DFT results

Formula  Symmetry  Theory  Remark  Highest zone-center phonon frequency [cm⁻¹]
tetragonal CrNi4  I4/m  MEAM (force field)  without LO-TO splitting  292
tetragonal Hf4MnRh3  P4/mmm  PBEsol  without LO-TO splitting  227
tetragonal BaHAt  P4/nmm  PET-MAD-S 1.6 (machine-learned potential)  without LO-TO splitting  779
tetragonal Ru4CuAl5  P4/m  PBEsol  without LO-TO splitting  418
tetragonal Au4Cu  I4/mmm  EAM (force field)  without LO-TO splitting  178
Ti3IrCo2  P4/mmm  PBEsol  without LO-TO splitting  294
MnFe2Ni  I4/mmm  MEAM (force field)  without LO-TO splitting  250
trigonal AuSnAs  P3m1  SevenNet-0 (machine-learned potential)  without LO-TO splitting  107
MnFeSi  P-62m  PET-OMat-S (machine-learned potential)  without LO-TO splitting  442
tetragonal VNi  P4/nmm  PBEsol  without LO-TO splitting  316
rhombohedral YScCS  R3m  MACE-MPA-0 (machine-learned potential)  without LO-TO splitting  455
tetragonal Ta2MoO6  P4_2/mnm  PET-MAD-S 1.6 (machine-learned potential)  without LO-TO splitting  851
tetragonal TaWAu  P4/nmm  EAM (force field)  doubtful: it relaxed to a cell whose proportions differ from the given one's by over 8%; without LO-TO splitting  162
tetragonal WPt3Cu2  P4/mmm  PBEsol  without LO-TO splitting  234
orthorhombic SrAuP  Immm  PET-OMat-S (machine-learned potential)  without LO-TO splitting  346
monoclinic Sc4Ni2GaGe4  C2/m  SevenNet-0 (machine-learned potential)  without LO-TO splitting  238
tetragonal RhPt2Zn  I4/mmm  PET-OMat-S (machine-learned potential)  without LO-TO splitting  206
tetragonal Co2NiCu  I-4m2  PBEsol  without LO-TO splitting  281
La3Pt2Si4  C2/m  PBEsol  without LO-TO splitting  388
monoclinic LiBaGaP2  C2/m  PBEsol  without LO-TO splitting  470
tetragonal CaPt2Ga2  I4/mmm  PET-OMat-S (machine-learned potential)  without LO-TO splitting  192
Sc3MoN4  P2/c  PET-OMAD-S (machine-learned potential)  without LO-TO splitting  642
monoclinic Pb2Sn2SeTe3  C2/m  PET-MAD-S 1.6 (machine-learned potential)  without LO-TO splitting  114
trigonal FeCo4  P-3m1  r2SCAN  without LO-TO splitting  324